DFT results

Crystal & Case & Method & Remark & Gibbs free energy of the reactant complex relative to the separated reactants at 25 °C [kJ mol⁻¹] & G(TS1) − G(separated reactants) for Si–O bond formation with H transfer at 25 °C [kJ mol⁻¹] & Gibbs free energy of the first intermediate (adduct) relative to the separated reactants at 25 °C [kJ mol⁻¹] & Gibbs free energy of the second intermediate (adduct) relative to the separated reactants at 25 °C [kJ mol⁻¹] & Free energy of the second transition state (2 hydrogen transfers) with respect to the isolated reactants at 25 °C [kJ mol⁻¹] & Gibbs free energy of the third intermediate (adduct) relative to the separated reactants at 25 °C [kJ mol⁻¹] \\
\hline
attack of H3PO4(aq) that breaks the Si–N bond of Si(NH2)3-NH2 (a cluster representing silicon nitride) & with 3 extra explicit water molecules and 1 M etchant, via an associative route & r2SCAN-D4/SMD//B3LYP-D4 & this method missed its lab check & -25.7 & -5.8 & -93.6 & -93.3 & -73.8 & -78.7 \\